When the cubic NaCl(100)/double perovskite Ca3WO6(001) heterojunction is calculated with r²SCAN+rVV10 with HSE06 band edges, the valence band discontinuity ΔEv (positive if higher in NaCl) is -0.90 eV and the conduction band discontinuity ΔEc (positive if higher in NaCl) is 1.17 eV. We ran r²SCAN+rVV10 with HSE06 band edges on the orthorhombic MgSiN2(010)/hexagonal AlN(11-20) heterojunction and found that its valence band discontinuity ΔEv (positive if higher in MgSiN2) is -0.13 eV and its conduction band discontinuity ΔEc (positive if higher in MgSiN2) is -0.19 eV. We ran r²SCAN+rVV10 with HSE06 band edges on the ferroelectric orthorhombic ZrO2(100)/orthorhombic MgTi2O5(110) heterojunction and found that its valence band discontinuity ΔEv (positive if higher in ZrO2) is 0.05 eV and its conduction band discontinuity ΔEc (positive if higher in ZrO2) is 1.10 eV. When the chalcopyrite CuAlTe2(103)/tetragonal CuGaTe2(103) heterojunction, fit 2 is calculated with r²SCAN+rVV10 with dielectric-dependent hybrid r²SCAN band edges (remark: not checked against measurements), the valence band discontinuity ΔEv (positive if higher in CuAlTe2) is -0.33 eV and the conduction band discontinuity ΔEc (positive if higher in CuAlTe2) is 0.77 eV. We ran r²SCAN+rVV10 with HSE06 band edges on the tetragonal Ga2AsP(001) [zincblende (100)]/tetragonal BaMoO4(001) heterojunction and found that its valence band discontinuity ΔEv (positive if higher in Ga2AsP) is 4.47 eV and its conduction band discontinuity ΔEc (positive if higher in Ga2AsP) is 0.70 eV. When F-43m InAs(110) on Fm-3m MgO(100) is calculated with r²SCAN+rVV10 with HSE06 band edges, the valence band discontinuity ΔEv (positive if higher in InAs) is 1.42 eV and the conduction band discontinuity ΔEc (positive if higher in InAs) is -4.99 eV. We ran r²SCAN+rVV10 with HSE06 band edges on the orthorhombic Au2O3(010)/orthorhombic Gd3GaO6(110) heterojunction (remark: 4f levels left out) and found that its valence band discontinuity ΔEv (positive if higher in Au2O3) is 0.31 eV and its conduction band discontinuity ΔEc (positive if higher in Au2O3) is -2.51 eV. When the cubic MgSe2(100)/trigonal Te(10-10) heterojunction is calculated with r²SCAN+rVV10 with HSE06 band edges, the valence band discontinuity ΔEv (positive if higher in MgSe2) is -1.05 eV and the conduction band discontinuity ΔEc (positive if higher in MgSe2) is 1.20 eV.